DFT results

r²SCAN predicts that ordered Ge₀.₂₅Si₀.₇₅ (010) (Imm2) (12.8 Å film, hydrogen-capped) has a calculated smallest direct gap of 0.892 eV. PBE predicts that an ultrathin sheet of Zn₂PCl (remark: doubtful) has an electron affinity of 3.9 eV.